Calculated properties

crystal, system, functional, remark, result
amorphous indium zinc oxide with an atomic In:Zn ratio of 1:5, "O atom (neighbours Zn at 2.02 Å (which has 4 O), Zn at 2.06 Å (4 O), Zn at 2.07 Å (4 O), Zn at 2.11 Å (4 O), Zn at 2.16 Å (5 O)), defect-free, quenched sample 5, 1 eV broadening, energy scale calibrated to ZnO's measured peak", r2SCAN with half a core hole, not checked against measurements; a learned potential made the glass, O K-edge absorption intensity at the top of peak 1 of 2 (as a cross section) 1.37 Mb; X-ray absorption cross-section σ at the 2nd of 2 O K-edge peaks 0.48 Mb
α-Al₂O₃(0001) hydroxylated to 15.3 bridging OH/nm², "reaction O-H* + (O)2Ta(NMe2)3* → (O)3Ta(NMe2)2* + HNMe2 (later ligand exchange; following O-H* + Ta(NMe2)5 → O-Ta(NMe2)4* + HNMe2 and then O-H* + O-Ta(NMe2)4* → (O)2Ta(NMe2)3* + HNMe2; the grafted Ta is bonded to two O and one OH of the surface), 1.37 nm² cell", rev-vdW-DF2//r2SCAN+rVV10, r2SCAN+rVV10 missed its lab check on barriers, barrier height ΔE‡ 0.35 eV; reverse energy barrier from the product state before desorption 0.01 eV